{"formula": "Hf3Zr", "sg": "Cmmm", "xc": "r2SCAN meta-GGA", "volumetric mass density [g/cm³]": 11.48, "average nearest-neighbour interatomic distance [angstrom]": 3.170, "a [angstrom]": 6.341, "length of lattice vector b [angstrom]": 9.017, "lattice parameter c [angstrom]": 3.171, "average Hf-site bond length (12 nearest neighbors) [angstrom]": 3.177}
{"formula": "MgZrIrRh", "sg": "F-43m", "xc": "r2SCAN meta-GGA", "volumetric mass density [g/cm³]": 10.52, "average nearest-neighbour interatomic distance [angstrom]": 2.761, "a [angstrom]": 6.377, "average Zr-site bond length (8 nearest neighbors) [angstrom]": 2.761}
{"formula": "Hf2TaSn", "sg": "Ama2", "xc": "r2SCAN meta-GGA", "volumetric mass density [g/cm³]": 13.30, "average nearest-neighbour interatomic distance [angstrom]": 2.801, "a [angstrom]": 5.468, "length of lattice vector b [angstrom]": 7.877, "lattice parameter c [angstrom]": 7.612, "mean interatomic distance between hafnium and its 14 nearest neighbouring atoms [angstrom]": 3.187}
{"formula": "Nb4GeSn3", "sg": "P-43m", "xc": "r2SCAN meta-GGA", "volumetric mass density [g/cm³]": 5.641, "average nearest-neighbour interatomic distance [angstrom]": 2.586, "a [angstrom]": 6.176, "average Nb-site bond length (4 nearest neighbors) [angstrom]": 2.678}
{"formula": "La2SeO5", "sg": "Aem2", "xc": "r2SCAN+D3(BJ)", "volumetric mass density [g/cm³]": 5.490, "average nearest-neighbour interatomic distance [angstrom]": 1.981, "a [angstrom]": 11.17, "length of lattice vector b [angstrom]": 16.60, "lattice parameter c [angstrom]": 5.700, "mean distance between the La site and its first-shell neighbors [angstrom]": 2.322}
{"formula": "KClF2", "sg": "R-3m", "xc": "r2SCAN meta-GGA", "volumetric mass density [g/cm³]": 2.045, "average nearest-neighbour interatomic distance [angstrom]": 2.073, "a [angstrom]": 4.341, "average K-site bond length (6 nearest neighbors) [angstrom]": 2.672}
{"formula": "Ga2Al3P2N3", "sg": "R3m", "xc": "r2SCAN meta-GGA", "volumetric mass density [g/cm³]": 3.761, "average nearest-neighbour interatomic distance [angstrom]": 1.988, "a [angstrom]": 3.415, "lattice parameter c [angstrom]": 42.53, "average N-site bond length (4 nearest neighbors) [angstrom]": 2.014}
{"formula": "beta-TeO3", "case": "-3% isotropic strain within the (0001) plane", "lab value": "unstrained TeO3 (R-3c): density = 5.07 g/cm³", "xc": "r2SCAN meta-GGA", "volumetric mass density [g/cm³]": 6.622}
{"formula": "2H-CrS2", "sg": "P6_3/mmc", "xc": "rVV10", "volumetric mass density [g/cm³]": 3.824, "average nearest-neighbour interatomic distance [angstrom]": 2.312, "a [angstrom]": 3.082, "lattice parameter c [angstrom]": 12.26, "average S-site bond length (3 nearest neighbors) [angstrom]": 2.312}
{"formula": "Hf3PtAl3Si2", "sg": "P-62m", "xc": "r2SCAN meta-GGA", "volumetric mass density [g/cm³]": 9.616, "average nearest-neighbour interatomic distance [angstrom]": 2.622, "a [angstrom]": 6.707, "lattice parameter c [angstrom]": 3.846, "average Pt-site bond length (9 nearest neighbors) [angstrom]": 2.619}
{"formula": "SbScSeSTe", "sg": "Cm", "xc": "r2SCAN+D3(BJ)", "volumetric mass density [g/cm³]": 4.996, "average nearest-neighbour interatomic distance [angstrom]": 2.667, "a [angstrom]": 19.37, "length of lattice vector b [angstrom]": 3.915, "lattice parameter c [angstrom]": 7.135, "conventional unit cell angle β [°]": 95.04}
{"formula": "CuAgGa4As2Te4", "sg": "C222", "xc": "HSE06 hybrid DFT", "volumetric mass density [g/cm³]": 5.692, "average nearest-neighbour interatomic distance [angstrom]": 2.559, "a [angstrom]": 5.929, "length of lattice vector b [angstrom]": 18.43, "lattice parameter c [angstrom]": 5.930, "mean interatomic distance between copper and its 4 nearest neighbouring atoms [angstrom]": 2.595}
{"formula": "In4Al3N6As", "sg": "R3m", "xc": "r2SCAN meta-GGA", "volumetric mass density [g/cm³]": 5.567, "average nearest-neighbour interatomic distance [angstrom]": 2.034, "a [angstrom]": 3.456, "lattice parameter c [angstrom]": 60.49, "average N-site bond length (4 nearest neighbors) [angstrom]": 2.092}
{"formula": "Zr3BN", "sg": "R32", "xc": "r2SCAN meta-GGA", "volumetric mass density [g/cm³]": 6.397, "average nearest-neighbour interatomic distance [angstrom]": 2.257, "a [angstrom]": 5.840, "lattice parameter c [angstrom]": 15.74, "average B-site bond length (6 nearest neighbors) [angstrom]": 2.370}
{"formula": "Ti2NbGe6", "sg": "C222", "xc": "r2SCAN meta-GGA", "volumetric mass density [g/cm³]": 7.249, "average nearest-neighbour interatomic distance [angstrom]": 2.662, "a [angstrom]": 4.938, "length of lattice vector b [angstrom]": 8.538, "lattice parameter c [angstrom]": 6.784, "average Nb-site bond length (10 nearest neighbors) [angstrom]": 2.787}
{"formula": "Ca3PI3", "sg": "Pmm2", "xc": "r2SCAN meta-GGA", "volumetric mass density [g/cm³]": 3.149, "average nearest-neighbour interatomic distance [angstrom]": 2.952, "a [angstrom]": 5.007, "length of lattice vector b [angstrom]": 6.136, "lattice parameter c [angstrom]": 9.131, "mean distance between the Ca site and its first-shell neighbors [angstrom]": 2.852}
{"formula": "Ga4N2PAs", "sg": "I-4", "xc": "r2SCAN meta-GGA", "volumetric mass density [g/cm³]": 5.452, "average nearest-neighbour interatomic distance [angstrom]": 2.091, "a [angstrom]": 5.044, "lattice parameter c [angstrom]": 9.884, "average Ga-site bond length (2 nearest neighbors) [angstrom]": 1.999}
{"formula": "TiZrZn2", "sg": "Fm-3m", "xc": "r2SCAN meta-GGA", "volumetric mass density [g/cm³]": 6.660, "average nearest-neighbour interatomic distance [angstrom]": 2.796, "a [angstrom]": 6.456, "average Ti-site bond length (8 nearest neighbors) [angstrom]": 2.796}
{"formula": "SbAl3As4", "sg": "P3m1", "xc": "r2SCAN meta-GGA", "volumetric mass density [g/cm³]": 4.100, "average nearest-neighbour interatomic distance [angstrom]": 2.492, "a [angstrom]": 4.031, "lattice parameter c [angstrom]": 14.46, "average Sb-site bond length (4 nearest neighbors) [angstrom]": 2.840}
{"formula": "Ca2SiGeO6", "sg": "Fm-3m", "xc": "r2SCAN meta-GGA", "volumetric mass density [g/cm³]": 4.726, "average nearest-neighbour interatomic distance [angstrom]": 1.950, "a [angstrom]": 7.301, "average Ca-site bond length (12 nearest neighbors) [angstrom]": 2.582}
{"formula": "SiC", "sg": "P-4m2", "lab value": "SiC (α (6H), P63mc): density = 3.2 g/cm³", "xc": "r2SCAN meta-GGA", "volumetric mass density [g/cm³]": 3.153, "average nearest-neighbour interatomic distance [angstrom]": 1.798, "a [angstrom]": 2.916, "lattice parameter c [angstrom]": 9.931, "average C-site bond length (4 nearest neighbors) [angstrom]": 1.780}
{"formula": "ZnAsSe", "sg": "P-3m1", "xc": "r2SCAN meta-GGA", "volumetric mass density [g/cm³]": 4.631, "average nearest-neighbour interatomic distance [angstrom]": 2.432, "a [angstrom]": 3.954, "lattice parameter c [angstrom]": 11.61, "average Zn-site bond length (4 nearest neighbors) [angstrom]": 2.422}
{"formula": "AgTaSe3", "sg": "Cmcm", "xc": "r2SCAN meta-GGA", "volumetric mass density [g/cm³]": 8.163, "average nearest-neighbour interatomic distance [angstrom]": 2.619, "a [angstrom]": 3.544, "length of lattice vector b [angstrom]": 14.70, "lattice parameter c [angstrom]": 8.213, "mean distance between the Se site and its first-shell neighbors [angstrom]": 2.958}
{"formula": "LiMg2NS", "sg": "P4/mmm", "xc": "r2SCAN meta-GGA", "volumetric mass density [g/cm³]": 2.533, "average nearest-neighbour interatomic distance [angstrom]": 2.180, "a [angstrom]": 4.112, "lattice parameter c [angstrom]": 3.940, "average Mg-site bond length (2 nearest neighbors) [angstrom]": 2.056}
{"formula": "Cs2KMoBr6", "sg": "Fm-3m", "xc": "HSE06 hybrid DFT", "volumetric mass density [g/cm³]": 3.851, "average nearest-neighbour interatomic distance [angstrom]": 2.948, "a [angstrom]": 11.49, "mean distance between the Br site and its first-shell neighbors [angstrom]": 2.598}
{"formula": "Mg6BeSe3Te4", "sg": "R3m", "xc": "HSE06 hybrid DFT", "volumetric mass density [g/cm³]": 3.710, "average nearest-neighbour interatomic distance [angstrom]": 2.588, "a [angstrom]": 4.321, "lattice parameter c [angstrom]": 74.92, "average Be-site bond length (4 nearest neighbors) [angstrom]": 2.508}
{"formula": "SrMn2H6", "sg": "P6/mmm", "xc": "r2SCAN meta-GGA", "volumetric mass density [g/cm³]": 3.683, "average nearest-neighbour interatomic distance [angstrom]": 1.864, "a [angstrom]": 4.713, "lattice parameter c [angstrom]": 4.771, "average H-site bond length (2 nearest neighbors) [angstrom]": 1.763}
{"formula": "Cd4MgSe2Te3", "sg": "R3m", "xc": "r2SCAN meta-GGA", "volumetric mass density [g/cm³]": 5.226, "average nearest-neighbour interatomic distance [angstrom]": 2.706, "a [angstrom]": 4.505, "lattice parameter c [angstrom]": 55.03, "average Mg-site bond length (4 nearest neighbors) [angstrom]": 2.723}
{"formula": "ZnO", "sg": "F-43m", "case": "uniaxial strain ∥ [110]: -0.8%", "lab value": "unstrained ZnO (P63mc): density = 5.66 g/cm³ (300 K)", "xc": "HSE06 hybrid DFT", "volumetric mass density [g/cm³]": 5.677, "average nearest-neighbour interatomic distance [angstrom]": 1.977, "smallest first-neighbour distance of oxygen [angstrom]": 1.977, "longest O bond length in the first coordination shell [angstrom]": 1.978, "average transverse strain [%]": 0.280}
{"formula": "Li2RbPSe2S2", "sg": "Fmm2", "xc": "r2SCAN meta-GGA", "volumetric mass density [g/cm³]": 3.017, "average nearest-neighbour interatomic distance [angstrom]": 2.387, "a [angstrom]": 9.408, "length of lattice vector b [angstrom]": 9.743, "lattice parameter c [angstrom]": 8.463, "mean nearest-neighbour distance of S [angstrom]": 2.048}
{"formula": "BaSi2", "sg": "P4_332", "case": "uniaxial strain ∥ [001]: +0.5%", "lab value": "unstrained BaSi2 (orthorhombic BaSi2 type, Pnma): density = 3.54 g/cm³", "xc": "HSE06 hybrid DFT", "volumetric mass density [g/cm³]": 4.233, "average nearest-neighbour interatomic distance [angstrom]": 2.755, "smallest first-neighbour distance of barium [angstrom]": 3.376, "longest Ba bond length in the first coordination shell [angstrom]": 3.415, "average transverse strain [%]": -0.143}
{"formula": "AuGaTe2", "sg": "I-42d", "xc": "r2SCAN meta-GGA", "volumetric mass density [g/cm³]": 7.203, "average nearest-neighbour interatomic distance [angstrom]": 2.676, "a [angstrom]": 6.261, "lattice parameter c [angstrom]": 12.28, "average Au-site bond length (4 nearest neighbors) [angstrom]": 2.730}